DFT results

Formula; Case; Theory; Remark; Lower estimate of log10 of the relative uptake rate, Cu(111) vs. HfO2, at T = 150 °C; Lower estimate of log10 of the relative uptake rate, Cu(111) vs. HfO2, at T = 250 °C; Lower estimate of log10 of the relative uptake rate, Cu(111) vs. HfO2, at T = 350 °C; Upper limit of the common logarithm of the uptake rate on Cu(111) divided by that on HfO2, 150 °C; Upper limit of the common logarithm of the uptake rate on Cu(111) divided by that on HfO2, 250 °C; Upper limit of the common logarithm of the uptake rate on Cu(111) divided by that on HfO2, 350 °C
clean Cu(111) compared with amorphous HfO2 with an OH density of 6.7 nm⁻²; "initial uptake of HfCl4 after the inhibitor pyridine (100 Pa; a full layer wherever it stays), 10 Pa precursor partial pressure"; transition-state theory on r²SCAN+rVV10 (no better than guessing on published processes); "this method missed its lab check on sticking probabilities; first steps on ideal surfaces, not a film's selectivity; one patch of a glass that a learned potential made; the limits are for a further step that takes 1 s or no time; this approach missed its lab check on selectivity; uptake on Cu(111) is rough; uptake on HfO2 may be too high"; -20.7; -19.8; -7.2; -10.7; -9.4; 0.0